Simulation summary

HSE06 gives substitutional tellurium next to a fluorine interstitial defect (Te_Si–F_i) in Si (charge 0, spin 1/2, about C3v symmetry, nucleus: Si with 3 Si at 2.34 Å and 1 Te at 2.61 Å, with the most spin, mean of 3 alike) (remark: the cell is far too small for this state; sensitive to the k-mesh; the isotropic part lacks core polarization) an isotropic ²⁹Si hyperfine coupling a of -7.64 MHz and an axial ²⁹Si hyperfine coupling b (A∥ = a + 2b) of -6.19 MHz.
r2SCAN on HSE06 geometries predicts that vanadium replacing silicon in beta-Si3N4 [No. 176] (charge 0, spin 1/2, about Cs symmetry, nucleus: Si with 4 N at 1.71 to 1.74 Å, 3.01 Å from the atom with the most spin) (remark: the isotropic part lacks core polarization) has an isotropic ²⁹Si hyperfine coupling a of -29.4 MHz and an axial ²⁹Si hyperfine coupling b (A∥ = a + 2b) of -1.66 MHz.
PBEsol on HSE06 geometries gives silicon replacing boron next to a missing nitrogen atom (Si_B–v_N) in c-BN (charge +1, spin 1/2, about Cs symmetry, nucleus: Si with 3 N at 1.76 to 1.81 Å, part of the defect, 2.27 Å from the atom with the most spin) (remark: the isotropic part lacks core polarization) an isotropic ²⁹Si hyperfine coupling a of 23.1 MHz and an axial ²⁹Si hyperfine coupling b (A∥ = a + 2b) of -20.3 MHz.
PBEsol on HSE06 geometries predicts that boron replacing carbon next to a missing carbon atom (B_C–v_C) in 3C-SiC (3C polytype, charge 0, spin 1/2, about Cs symmetry, nucleus: Si with 3 C at 1.86 to 1.91 Å, 3.19 Å from the atom with the most spin, mean of 2 alike) (remark: not a gapped ground state in this method; the isotropic part lacks core polarization) has an isotropic ²⁹Si hyperfine coupling a of -54.6 MHz and an axial ²⁹Si hyperfine coupling b (A∥ = a + 2b) of -7.39 MHz.
PBEsol on HSE06 geometries predicts that silicon replacing lanthanum (Si_La) in A-La2O3 (charge 0, spin 1/2, about Cs symmetry, nucleus: Si with 4 O at 1.65 to 1.68 Å, part of the defect, 3.95 Å from the atom with the most spin) (remark: this charge is never the stable one; probably depends on the cell's size; the isotropic part lacks core polarization) has an isotropic ²⁹Si hyperfine coupling a of -16.3 MHz and an axial ²⁹Si hyperfine coupling b (A∥ = a + 2b) of -0.24 MHz.
DD-PBE0 on HSE06 geometries gives iron replacing silicon (Fe_Si) in zinc-blende SiGe [No. 216] (an ordered alloy, charge 0, spin 2, about C3v symmetry, nucleus: Si with 4 Ge at 2.40 to 2.42 Å, 3.88 Å from the atom with the most spin, mean of 3 alike) (remark: the isotropic part lacks core polarization) an isotropic ²⁹Si hyperfine coupling a of -3.27 MHz and an axial ²⁹Si hyperfine coupling b (A∥ = a + 2b) of -0.24 MHz.
HSE06 predicts that iridium replacing silicon (Ir_Si) in low quartz (SiO2) (charge -1, spin 1, about C2 symmetry, nucleus: Si with 4 O at 1.60 to 1.63 Å, 3.03 Å from the atom with the most spin, mean of 2 alike) (remark: the isotropic part lacks core polarization) has an isotropic ²⁹Si hyperfine coupling a of 0.05 MHz and an axial ²⁹Si hyperfine coupling b (A∥ = a + 2b) of -0.82 MHz.
DD-PBE0 on HSE06 geometries gives F on O's site next to F on O's site in Si2N2O [Cmc21] (charge -1, spin 1/2, about Cs symmetry, nucleus: Si with 1 O at 1.64 Å and 3 N at 1.72 to 1.73 Å, 3.03 Å from the atom with the most spin, mean of 2 alike) (remark: this charge is never the stable one; the isotropic part lacks core polarization) an isotropic ²⁹Si hyperfine coupling a of -27.2 MHz and an axial ²⁹Si hyperfine coupling b (A∥ = a + 2b) of -1.64 MHz.
HSE06 gives yttrium replacing zirconium next to a missing oxygen atom (Y_Zr–v_O) in zircon-type ZrSiO4 (charge 0, spin 1/2, about Cs symmetry, nucleus: Si with 3 O at 1.61 to 1.62 Å, with the most spin) (remark: this charge is never the stable one; the isotropic part lacks core polarization) an isotropic ²⁹Si hyperfine coupling a of -537 MHz and an axial ²⁹Si hyperfine coupling b (A∥ = a + 2b) of -43.2 MHz.